First-principles data

| Compound | Case | Theory | Remark | Lowest optical phonon frequency ω$_{opt}$(Γ) [cm⁻¹] |
|---|---|---|---|---|
| solid Ta2I10 | molecular crystal, space group P-1, 1 formula unit per primitive cell, hypothetical packing copied from the Nb analogue | rev-vdW-DF2 | the crystal's vibrations may need more k-points | 28 |